Calculated properties

Calculations on a surface Ru atom (bonded to 9 Ru, and to 2 C of the adsorbate; 0.1 Å above the adsorbate-free surface's top heavy atom; one of 2 alike) beside the adsorbed product of the step Ru(EtCp)2 → Ru(EtCp)* + EtCp* on bare Ru(0001) (coverage 0.99 per nm²) with PBEsol ΔSCF on r²SCAN+rVV10 geometries (remark: its lab check passed, but had no case like this; the product may have lower forms) yield an EB(Ru 3d5/2) (EF = 0, calibrated to one experimental line) of 279.71 eV and a Ru 3d5/2 BE shift from the substrate signal of -0.28 eV.